DFT results

Formula  Functional  Result
a (11-24) grain boundary in Ru with its roomy atom taken out  r²SCAN  excess volume 0.677 Å; specific resistance 0.66 fΩ m²
Σ7 (123) boundary in iridium with chlorine replacing the host atom at its smallest-volume site  r²SCAN (our DFT code, on a learned potential's structure, mesh ang: 32, spin orbit: True)  segregation energy per defect -1.73 eV; boundary energy 0.5 J/m²
B substituting for Si in atomic layer 1 of the interface between amorphous Hf0.50Si0.50 and Si (site 2, coordinated by 1 Hf and 3 Si, sample 4)  r²SCAN (our DFT code, unrelaxed, spin orbit: False)  segregation energy from the bulk -0.63 eV; shift of the electron barrier 0.119 eV
atomic oxygen on the Re monolayer supported on Os/Ru(0001) at a strain of +0.6%  RPA (VASP)  O adsorption energy from 1/2 to 1 ML -2.96 eV